Computed values

When monoclinic C₄H₁₀N₂O₁₀Zn (No. 15) is calculated with r2SCAN+rVV10, the calculated least direct gap is 3.98 eV.

We ran r2SCAN+rVV10 on rhombohedral Na₃Tl₃CaCl₈ (No. 166) and found that its mean Bader charge (Na) is 0.88 e, its mean Bader charge (Tl) is 0.73 e, its mean Bader charge (Ca) is 1.59 e and its mean Bader charge (Cl) is -0.80 e.

When monoclinic BaLaTe₄ (No. 12) is calculated with r2SCAN+rVV10, the resistivity times mean free path along worst axis is 666 ×10⁻¹⁶ Ω m².

When Ca2Co3Rh2B4 (Fmmm) is calculated with r²SCAN, the width of hyperbolic range is 0.00 eV and the mean interband ε2 from 800 to 2500 nm is 28.

When triclinic C₁₁H₂₄N₂O₄ (No. 1) is calculated with r2SCAN+rVV10, the electron mass (at 14° from [110]) is 3.5 m_e and the electron mass (at 25° from [1−10]) is 25 m_e.

We ran r²SCAN on SrCu4Ge2 (Cmmm) and found that its quadrupole coupling size (Ge) is 48.1 MHz and its highest NQR line (Ge) is 8.02 MHz.

When triclinic K₂Zn(H₂P₂O₇)₂·2H₂O (No. 2) is calculated with r²SCAN, the distance to the next valence band is 0.04 eV.

We ran r²SCAN on tetragonal Ra₂Cu₃O₄Cl₂ (No. 139) and found that its site moments (O) is 0.07 μB.